DFT results

(Be, Hf) co-doped layered hexagonal GaN with 16.7% Be and 16.7% Hf on the cation sites, layers held flat (relaxed lattice parameters and positions (zero stress), one Ga32Be8Hf8N48 SQS, no configurational averaging) was studied in HSE06 on r2SCAN+rVV10 geometries (remark: this method missed its lab check), where its computed Eg (counting any defect levels) equals 2.37 eV. Within HSE, a Si dangling bond (backed by one Ge, one O and one Si) with As in place of the Si near the interface of HfO2/SiO2 on Si0.5Ge0.5(001) strained to Si (0.6 Å into the Si0.5Ge0.5 from interface 1, the upper (001) face of Si0.5Ge0.5 against SiO2) (remark: one site in one model; not checked against measurements) is found to have a passivation reaction energy (negative if exothermic) exchanging atoms with grey As and Si (Fermi level at mid-gap of Si0.5Ge0.5) of -0.05 eV. The band of the antisymmetric Mo-O stretch of O bonded to Hf and Mo (the higher in wavenumber of 2 such; 2 modes per cell) at the reacting site after the step O-H* + O-MoO2Cl* → (O)2MoO2* + HCl (earlier: MoO2Cl2 binds at O-H and loses Cl as HCl) on hydroxylated m-HfO2(-111) (2.3 terminal OH and 2.3 μ-OH per nm²) (cell area 1.3 nm²) was studied in r2SCAN+rVV10 (remark: such values missed their lab check in r2SCAN+rVV10; other bonds also changed, which the equation doesn't show; the product may have lower forms), where its harmonic frequency ω of the band's lowest-frequency mode equals 773 cm-1 and its highest harmonic frequency in the band equals 786 cm-1. Within r2SCAN-D4/SMD//B3LYP-D4, the aqueous cleavage of the Ge-Ge bond of GeH3-GeH3 (a cluster model of germanium) by HF2⁻ with NH4⁺ (microsolvated by 3 additional H2O, c(preassociated etchant) = 1 mol/L, direct path without an adduct) (remark: this method missed its lab check; the change with temperature is unreliable; ωB97M-V's barriers for Ge and SiGe are far above those from measured etch rates) is found to have a log10 of the Eyring rate constant per bond (s⁻¹) at 80 °C and 1 M preassociated etchant of -9.6. The Na_Mg defect in cubic ordered Mg0.25Zn0.75Se (P-43m) (ordered alloy) was studied in r2SCAN with HSE06 band edges + a polaron self-interaction correction (remark: not converged with the cell's size; such peaks were too low in GaN; this method missed its lab check on levels), where its peak photon energy emitted if electron capture by the 0 charge state is radiative equals 1.69 eV. An ordered monolayer of the alkyne C20H38 (R-C≡CH → RCC* + ½ H2, R = octadecyl) on bare Ta(110) (5.21 molecules per nm², 2 per cell) was studied in r2SCAN+rVV10 on rev-vdW-DF2 geometries (remark: not checked against measurements), where its reaction energy per molecule relative to the uncoated surface and gas-phase molecules (negative = favorable) equals -5.70 eV and its bare-substrate work function equals 5.00 eV. Within r²SCAN, an O atom (bonded to 3 Ga; 3.92 Å from the defect) at an O vacancy holding one H (charge -1; as H on metal; the missing O was bonded to 1 In and 2 Ga; nearest metals Ga at 1.9 Å, Ga at 1.9 Å, Zn at 3.0 Å, Ga at 3.1 Å and Ga at 3.2 Å) in In-Ga-Zn oxide (amorphous, 1:2:1 metal atomic ratio) (remark: not checked against measurements; a learned potential made the glass; it may ionize in a larger cell; metals trap two of the electrons, and in HSE06 such forms are almost never as stable as charge +1; includes a lasting rearrangement of the glass; without the cell's charged background, about 0.2 eV higher per unit of positive charge; with the core hole its sign may differ) is found to have an initial-state O 1s core-level binding energy shift relative to the O average in the defect-free film of -0.61 eV and a change in the atom's initial-state O 1s binding energy on introducing the defect of 0.10 eV. An O atom (bonded to 2 In and 2 Ga; 3.53 Å from the defect) at an O vacancy (charge +2; the missing O was bonded to 1 In and 2 Ga; nearest metals Ga at 1.9 Å, In at 2.2 Å, Ga at 2.3 Å, Ga at 3.2 Å and Ga at 3.3 Å) in amorphous In-Ga-O with In:Ga = 1:5 was studied in r²SCAN (remark: such values missed their lab check; a learned potential made the glass), where its NQCC C_Q for ¹⁷O equals 3.25 MHz and its ηQ equals 0.53. a •N≡Ga3 dangling bond with an added F, near the interface of Si3N4 on polar-face GaN (d = 1.0 Å into GaN, interface 2: N-polar GaN(000-1)/Si3N4) was studied in HSE (remark: one site in one model; the passivant doesn't stay bonded at the defect; the defect moves or rebonds away from this site; its depth differs with its charge), where its spin-only total magnetic moment of the supercell, charge state -2 equals 0.00 Bohr magnetons, its nearest-neighbor distance of the F atom, to Si, charge state -2 equals 1.632 Å and its IAO partial charge on F (charge state -2) equals -0.54 e. the intermediate in the aqueous cleavage of the Ga-O bond of Ga(OH)2(H2O)-OZn(OH)(H2O)2 (a cluster model of an oxide of In, Ga, Zn or Sn, such as IGZO or ITO) by HF (3 further explicit waters, etchant at 1 mol/L, a path on which the metal first binds the new group; at this point: with the bond whole and a new group other than water on the metal) was studied in B3LYP-D4/C-PCM, where its Ga-F bond length (entering group) equals 2.024 Å and its angle between the newly formed bond and the leaving-group bond equals 86 °. an Zn atom occupying an Mo site in amorphous Mo2C (site-averaged) was studied in RPBE on r2SCAN geometries (remark: not checked against measurements; a learned potential made the glass; some hops end in hardly any well; only 2 sites gave a value; sites were chosen for an easy hop of the host's atom), where its migration energy for exchange with a neighbouring Mo vacancy equals 0.30 eV and its vacancy-assisted diffusion activation energy measured from the Mo self-diffusion value (difference of migration barriers, less the binding to the vacancy) equals -1.17 eV. Within r²SCAN, vanadium replacing Y in bixbyite yttrium(III) oxide (at the Y site with 6 O neighbors (average distance 2.28 Å), spin moment 2 μB in the 0 charge state and 3 μB in the -1 charge state) is found to have a ΔQ (0/-1) of 1.80 amu^½ Å and a largest single-atom relaxation between charge states 0 and -1 of 0.18 Å. A free-standing 0.5 nm thick (100) film of cubic gold dialuminide (AuAl2) (Fm-3m) (conduction along [011] at 300 K, decomposed by atomic-sphere projection, 3 layers of atoms, each face ending in aluminum) was studied in r²SCAN, where its G_layer/G_total (ballistic, layer 1 from the top, Al) equals 33.0 % and its G_layer/G_total (ballistic, layer 2 from the top, Au) equals 34.1 %. The etch step *GaF + *NH + HF(g) + HF(g) → *GaF-F + *NH-H + HF(g) (HF splitting its H-F bond over GaF and NH, with a second HF as the proton's relay) on GaN(10-10) with all outermost Ga and N atoms singly capped by F and H respectively (0.99 nm² surface cell) was studied in RPBE//r2SCAN+rVV10 (remark: not checked against measurements; a higher saddle may lie on the way; a lower path may exist; the saddle covers only a later part of the step; the saddle covers only part of the step), where its backward activation energy Ea,b (adsorbed products as reference) equals 0.34 eV. Within r2SCAN+rVV10, one N2 molecule in amorphous-phase InGaZnO4 (remark: not checked against measurements; a learned potential made the glass) is found to have an E_sol (most stable site, vs. free gas, < 0 if bound, median of 5 cells) of 1.10 eV and a solution energy E_sol including ZPE at the lowest-energy site (vs. the free gas, negative = bound, median of 5 cells) of 1.17 eV. dissociative ionization of gaseous Mn(NH2)(CO)3 by electron impact to give Mn(NH2)(CO)2 + CO⁺ + 2 e⁻ was studied in ωB97M-V//ωB97X-D3(BJ) (remark: not checked against measurements; unsure, as CCSD(T) disagrees; a ground state's spin is unsure), where its thermodynamic energy threshold E_thr at 0 K equals 15.04 eV. Within HSE, the Ag_Al defect in cubic aluminum monophosphide is found to have a zero-phonon line for electron capture in charge state -1 of 0.89 eV, a relaxation energy for electron capture in charge state -1 of 0.19 eV, a mean energy of the phonons coupled to electron capture by a center of charge -1 of 45 meV, a lower-bound estimate of the Huang–Rhys parameter S for electron trapping in charge state -1 of 4.2, a classical barrier height Eb for radiationless electron capture at defect charge -1 of 0.64 eV and a peak photon energy emitted if electron capture by the -1 charge state is radiative of 0.70 eV. Within r²SCAN, dissolved Al in orthorhombic rhodium monosilicide (RhSi) (Pnma) (chemical potentials bounded by the elemental phases or spontaneous vacancy formation, competing compounds not considered) (remark: this method missed its lab check) is found to have an equilibrium activation energy for diffusion by the Si vacancy mechanism, relative to its most stable site (Rh-rich limit) of 2.22 eV and an equilibrium activation energy Q for diffusion via Si vacancies in the Si-rich limit, measured from its lowest-energy site of 4.03 eV. the protolysis of Rh(MeCp)(C6H8) with CH3SH in the gas phase, yielding Rh(CH3S)(C6H8) + MeCpH (MeCpH: 1-methylcyclopentadiene, chd: 1,3-cyclohexadiene) was studied in ωB97X-D3(BJ), where its Rh-S distance (new bond, first product) equals 2.24 Å, its Mayer's bond order for the new rhodium-sulfur bond in the first-listed product equals 0.87, its net atomic charge of Rh in the first product by Hirshfeld partitioning equals 0.25 e, its interatomic distance R(H-C) of the newly created bond in the second product equals 1.11 Å and its H–C Mayer bond order in the second product (new bond) equals 0.92. Interstitial O (0.3 Å into the electrode from the electrode's outer plane; nearest its centre are O at 0.0 Å, Ti at 2.0 Å and Ti at 2.1 Å) in a stack of (010)-oriented monoclinic HfO2 between two (001)-oriented TiN electrodes with O added at an areal density of 7.5 nm⁻² was studied in PBEsol on r2SCAN geometries (remark: atoms' shifts narrowly missed their lab check; one small model of the interface; includes a wider rearrangement of the stack; atoms move off their sites), where its defect-induced O 1s core-level binding-energy shift without final-state effects, for an individual atom 3.1 Å from the defect centre equals -0.20 eV, its defect-induced Ti 2p core-level binding-energy shift without final-state effects, for an individual atom 3.2 Å from the defect centre equals -0.46 eV and its defect-induced N 1s core-level binding-energy shift without final-state effects, for an individual atom 3.3 Å from the defect centre equals -0.09 eV. Within B2GP-PLYP-D3(BJ)//ωB97X-D3(BJ), the gas-phase dissociation GaMe2(iPr-amd) → GaMe(iPr-amd) + CH3 (iPr-amd: N,N'-diisopropylacetamidinato) (remark: not checked against measurements) is found to have a BDE at 0 K of 3.31 eV. Pd_Ti defect at a depth of 1.0 Å in Si-terminated C49-TiSi2(021) (axis setting a < c < b) was studied in rev-vdW-DF2 (remark: this method missed its lab check on pure metals; the real surface would probably be partly covered by its own adatoms), where its formation energy of substitutional Pd on the Ti site (referenced to the elemental solids) equals 1.10 eV and its solute segregation energy (zero at the corresponding site 4.5 Å deep, negative where this site is more stable) equals -1.33 eV. Within HISS, V_Ga near the interface of pseudomorphic Al0.25Ga0.75N on GaN(0001) (1.0 Å inside Al0.25Ga0.75N, measured from interface 2 with the N-polar (000-1) face of GaN, bonded to 4 N) (remark: one site in one model; a metastable level in HSE06; the defect moves or rebonds away from this site; a broken-symmetry spin state; the same calculation in HSE06 missed its lab check) is found to have an E(+2/+1) − EV, with EV of GaN of 0.30 eV. Within r2SCAN+rVV10//rev-vdW-DF2, CH3CH2OH* dissociating to CH3CH2O* + H* on Ru(0001) at 1.9 chd/nm² (1.59 nm² cell, chd: 1,3-cyclohexadiene) (remark: the same calculation in rev-vdW-DF2 missed its lab check on clean surfaces' barriers; any barrier to entering the layer is left out) is found to have a transition-state level on the energy profile, with the gas-phase reactant as zero of -0.09 eV.